Task: estimate the HSE06 result for the Cu_Zn-Sn_Zn associate in wurtzite zinc oxide (charge +2, spin 1/2, about C1 symmetry, nucleus: Zn with 4 O at 1.93 to 2.06 Å, 3.32 Å from the atom with the most spin).
Answer: eQV_zz/h (⁶⁷Zn) 19.6 MHz, EFG asymmetry (V_xx − V_yy)/V_zz 0.38, integrated spin magnetization in the atom's Voronoi volume 0.002 electrons and atomic d spin population ρ_d (PAW sphere) 0.002 electrons

Task: estimate the optB88-vdW//rev-vdW-DF2 result for the reaction RhH(PF3)4* → RhH(PF3)3* + PF3* on Rh(111) precovered with 7.6 H per nm² (1.57 nm² cell) (remark: the same calculation in rev-vdW-DF2 missed its lab check on clean surfaces' barriers; it binds differently on the clean surface; the clean surface's value is doubtful).
Answer: coverage-induced shift of the transition-state energy from its clean-surface value, both relative to the gas phase -0.23 eV

Q: What does r2SCAN on HSE06 geometries give for Mg on Hf's site next to W on Hf's site in HfZrO4 (Pc) (polar orthorhombic phase, Hf and Zr in alternate (001) planes, charge -1, spin 1/2, about C1 symmetry, nucleus: O with 1 W at 1.92 Å and 2 Zr at 2.11 to 2.19 Å, 1.92 Å from the atom with the most spin)?
A: The integrated spin magnetization in the atom's Voronoi volume is 0.020 electrons.

Task: estimate the PBEsol (partly with r2SCAN force constants) + T-matrix and Boltzmann transport result for the B_P defect in ZB indium phosphide (neutral, 2 unpaired electrons) (remark: the same calculation in r2SCAN missed its lab check; leaves out scattering by the defect's spin or reorientation; rough, as it's largely extrapolated to long waves; rough, as its electronic state depends on the k-points; sensitive to a small gap between the defect's levels).
Answer: lattice thermal conductivity (LTC) with 1 × 10^21 defects/cm^3 at T = 300 K 9.34 W/(m·K)